DFT results

1. clean Pt(111), ethanol adsorbed, simulation cell cross-section 1.07 nm²: transition-state theory on r²SCAN+rVV10 (remark: its electronic state is in doubt) Arrhenius parameter Ea of molecular desorption at 250 °C 0.74 eV, log10 of the frequency factor for molecular desorption in s⁻¹ at 250 °C 16.4, decadic logarithm of the molecular desorption rate constant in s⁻¹ at 150 °C 7.5, decadic logarithm of the molecular desorption rate constant in s⁻¹ at 250 °C 9.3, decadic logarithm of the molecular desorption rate constant in s⁻¹ at 350 °C 10.4, decadic logarithm of the molecular desorption rate constant in s⁻¹ at 450 °C 11.2
2. β-silicon nitride (P6₃/m), C-for-N substitution (CN), ground-state structure at each charge state q: DD-r²SCAN (remark: not checked against measurements) ΔV_rel (q = -1, EF = EV) 3.7 Å^3, V_rel (q = -1, EF = CBM) 1.4 Å^3, slope of defect formation energy vs. (001) biaxial tensile strain, charge state -1, Fermi level at VBM -64 meV/%, strain sensitivity of the defect formation energy under [100] uniaxial tensile stress, signed minimum over orientations (q = -1, Fermi level at VBM) -50 meV/%, maximum strain derivative of the defect formation energy over orientations, uniaxial tension along [100], charge state -1, Fermi level at the VBM 43 meV/%
3. gas-phase reaction WO2Cl2 + HF → WO2FCl + HCl: r²SCAN-D4//PBE0-D3(BJ) (remark: not checked against measurements; the barrier from the reactants' complex may be much higher) ΔH‡ (298 K), one step, relative to separated reactants 26.9 kJ/mol
4. Fe(CN)₂(H₂O)₄⁺ (aq), octahedral, sextet, ligand bound by 2 C; ligand, in any protonation state: cyanide: ωB97M-V/SMD//B3LYP-D4 with no outer waters highest occupied MO energy -10.921 eV, energy of the lowest unoccupied molecular orbital (which may be diffuse) -2.250 eV, continuum-model energy of solvation -450.0 kJ/mol, dipole moment relative to the centre of mass 18.59 D
5. diamond-cubic germanium (Fd3̄m), substitutional Se atom (SeGe), spin magnetic moments of 1 and 0 μB in charge states +1 and 0, respectively: r²SCAN (remark: depends on the cell's size) configuration coordinate displacement ΔQ for the +1/0 transition 0.34 amu^½ Å, largest shift in atomic position between the relaxed +1 and 0 charge states 0.01 Å
6. C54 titanium disilicide (Fddd), Be-for-Ti substitution (BeTi): RPBE (remark: not checked against measurements) lowest principal value of the force dipole tensor (positive when it dilates the crystal) -6.0 eV, middle principal value of the elastic dipole tensor Pij (positive = expands the crystal) -1.3 eV, maximum eigenvalue of the elastic dipole tensor Pij (positive = expansive) 0.9 eV
7. alpha-quartz germania, P-for-O substitution (PO): DD-RSH-CAM (remark: this method missed its lab check on levels) free-to-bound emission linewidth at 300 K (hole capture in charge state -1) 0.65 eV
8. α-quartz silica, P–F complex (PSi–FO), charge +1, spin 1/2, about C1 symmetry, nucleus: O with 1 P at 1.55 Å and 1 Si at 1.68 Å, 1.55 Å from the atom with the most spin: r²SCAN on HSE06 geometries (remark: this charge is never the stable one; in a test radical the isotropic part was over 25% off the all-electron value) isotropic ¹⁷O HFCC -43.7 MHz, anisotropic ¹⁷O hyperfine coupling constant b (A∥ = a + 2b) -19.8 MHz
9. In-Ga-Zn oxide (amorphous, 1:4:1 metal atomic ratio), O atom (bonded to 3 Ga at 1.80 to 2.05 Å), defect-free quenched configuration #2: LAK on r²SCAN geometries (remark: such values missed their lab check; a learned potential made the glass) nuclear quadrupole coupling constant C_Q of ¹⁷O 4.66 MHz
10. initially adsorbate-free W(110) slab with O added at an areal density of 1.2 nm⁻², recoil ejection of O from the surface, outermost surface O, 3-fold coordinated to W, kicked straight out along the normal, lateral cell area 0.85 nm², 0 K: r²SCAN (remark: this method missed its lab check on differences between elements' cohesive energies) E_removal (neutral O to infinite separation, unrelaxed) 7.34 eV
11. otherwise H-covered Si(001)-2×1, reaction SiCl2(g) → SiCl2* (addition to dangling bonds; the Si atom bridges the two sites) at the two atoms of one dimer (bare Si and bare Si), 2.36 nm² cell: HSE06-D3(BJ)//r²SCAN+rVV10 with a CCSD(T) cluster correction (remark: not checked against measurements) E(product) − E(separated reactants) -2.63 eV
12. gaseous Co(NMe2), name: (dimethylamido)cobalt: binary-encounter-Bethe (BEB) theory on Hartree-Fock orbitals with an ωB97M-V threshold (remark: not checked against measurements; its ionization threshold is unsure; Hartree-Fock's electronic state may differ from DFT's; a ground state's spin is unsure; spin-contaminated) total electron-impact ionization cross section at 50 eV 10.8 Å², total electron-impact ionization cross section at 70 eV 11.3 Å², total electron-impact ionization cross section at 100 eV 11.1 Å², total electron-impact ionization cross section at 200 eV 9.05 Å², total electron-impact ionization cross section at 500 eV 5.55 Å², total electron-impact ionization cross section at 1000 eV 3.45 Å²
13. hydroxylated monoclinic HfO2(-111), with 2.3 terminal OH and 2.3 bridging OH per nm², Cl atom (bonded to Ta; Cl-Ta 2.33 Å) of intact adsorbed TaCl5, coverage 0.76 per nm²: r²SCAN ΔSCF on r²SCAN+rVV10 geometries (remark: its lab check passed, but had no case like this; a bond of the surface opens) Cl 2p3/2 core-electron binding energy (CEBE) from the adsorbate-free substrate's vacuum level on a scale anchored to one measured line 203.63 eV
14. the gas-phase dissociative electron attachment e⁻ + NsBu2 → CH3CH2CH(CH3)N⁻ + CH3CHCH2CH3, parent molecule: di-sec-butylaminyl radical: ωB97M-V//ωB97X-D3(BJ) (remark: not checked against measurements) thermodynamic threshold energy at 0 K 2.84 eV
15. aluminum (Al) (Fm3̄m), loosely packed step along the [112̄] direction on the (111) facet, no reconstruction, monolayer-high, from the (132) vicinal surface with 5.7 Å wide terraces: RPBE on rescaled PBEsol geometries (remark: the same calculation in r2SCAN+rVV10 missed its lab check) formation energy per step-edge period 395 meV, ledge energy per unit length 79.5 meV/Å
16. single gas-phase pair of neutral Na and Ba atoms, most stable electronic state found, E = 0 for the dissociated atoms: scalar-relativistic PBE0 (remark: not checked against measurements) V(r = 3 Å) 0.222 eV, V(r = 3.25 Å) -0.108 eV, V(r = 3.5 Å) -0.285 eV